First-principles data

## Zr5In2C3 (R-3m, no. 166)
PET-OMAD-S (machine-learned potential) results
ΔE_f: -0.83 eV/atom